When the (001) facet of Si₆Ta₂Ti in C222, #21 (film thickness 6.6 Å) is calculated with PBEsol, the DOS near EF (about ±0.2 eV) is 0.953 states/eV per atom.